compound, space group, system, functional, result
LaYP2, P4/mmm, -, PBEsol, lattice constant a 4.106 Å; lattice parameter c 5.792 Å
In3GaN2As2, "Amm2, no. 38", "Si substituting for Ga, 1 in 4", r²SCAN, lattice constant a 4.010 Å; b-axis lattice constant 7.735 Å; lattice parameter c 10.61 Å; ⟨d⟩ from the doped site to its 2 NNs 1.715 Å; change in average atomic volume 2.448 %
WO3, "Pbcm, no. 57", "N substituting for O (site 1 of 3), 1 in 24", HSE06, lattice constant a 3.889 Å; b-axis lattice constant 7.686 Å; lattice parameter c 7.461 Å; ⟨d⟩ from the doped site to its 2 NNs 1.935 Å; change in average atomic volume 0.430 %
Ti4Co3Pd, "R-3m, no. 166", -, PBEsol, lattice constant a 4.232 Å; lattice parameter c 20.70 Å; ρ 7.366 g/cm³; mean nearest-neighbour distance 2.500 Å; shortest interatomic distance d_min 2.472 Å
SrMg5, "P4/mmm, no. 123", "K substituting for Sr, 1 in 9", r²SCAN, lattice constant a 3.591 Å; lattice parameter c 12.44 Å; ⟨d⟩ from the doped site to its 12 NNs 3.631 Å; change in average atomic volume 0.274 %
BaZnAl3, "I4mm, no. 107", "Sn substituting for Al (5-fold site), 1 in 15", r²SCAN, lattice constant a 4.480 Å; lattice parameter c 11.47 Å; ⟨d⟩ from the doped site to its 5 NNs 2.842 Å; change in average atomic volume 1.325 %
Pb5SSe3Te, "Cm, no. 8", -, r²SCAN, lattice constant a 14.53 Å; b-axis lattice constant 4.388 Å; lattice parameter c 10.77 Å
TiRuNiAl, "Pmmm, no. 47", "Au substituting for Ru, 1 in 8", r²SCAN, lattice constant a 3.045 Å; b-axis lattice constant 4.161 Å; lattice parameter c 4.237 Å; ⟨d⟩ from the doped site to its 14 NNs 2.815 Å; change in average atomic volume 1.428 %